According to HISS, H interstitial close to the Si(110)/SiO2 interface (d = 5.2 Å from interface 2 into a-SiO2, bonding: 1 O (q = +1), 1 Si (q = -1)) (remark: one site in one model; a metastable level in HSE06; a lower state of another sort isn't counted; its depth differs with its charge; the same calculation in HSE06 missed its lab check) has a thermodynamic transition level ε(0/-1) relative to the Si valence band maximum of 0.97 eV.
According to HISS, HfSiO4/Si(001) interface with a nearby oxygen vacancy (in a-HfSiO4 at a distance of 0.4 Å from interface 1, where the upper Si(001) surface meets HfSiO4, position coordinated to 1 Hf and 1 Si) (remark: one site in one model; a lower structure may be missing; the same calculation in HSE06 missed its lab check) has a thermodynamic transition level ε(+2/0) relative to the Si valence band maximum of 0.13 eV.